Computed values

DFT-PBEsol predicts that the band of the symmetric Mo-O stretch of O bonded to Mo (one mode per cell) at the reacting site after the step O-H* + MoO2Cl2 → O-MoO2Cl* + HCl on Si(100)-(2×1) surface made up of H–Si–Si–OH dimers with all OH groups on one side of the row (in-plane cell area of 1.2 nm²) (remark: the product may have lower forms) has a harmonic vibrational wavenumber ν̃ of 994 cm^-1.